When the band of the bend of OH bonded to Si (the 2nd highest in wavenumber of 3 such; one mode per cell) at the reacting site after the step O-H* + SiMe3(NC4H8) → O-SiMe2(NC4H8)* + CH4 on SiO2 (amorphous, surface OH: 4.1 nm⁻²) (computational cell 1.5 nm² in area) is calculated with rev-vdW-DF2 (remark: such values missed their lab check in r2SCAN+rVV10; one small patch, and a learned potential made the glass; the product may have lower forms), the harmonic wavenumber is 1175 cm-1.

When the band of the bend of OH bonded to Hf and In (the lower in wavenumber of 2 such; one mode per cell) at the reacting site after the step O-H* + InMe3 → O-InMe2* + CH4 on hydroxylated (-111) face of monoclinic-phase HfO2 with singly coordinated OH at 2.3 nm⁻² and bridging OH at 2.3 nm⁻² (computational cell 1.3 nm² in area) is calculated with r²SCAN+rVV10 (remark: such values missed their lab check in r2SCAN+rVV10; noisy force constants; the product may have lower forms), the harmonic wavenumber is 592 cm-1.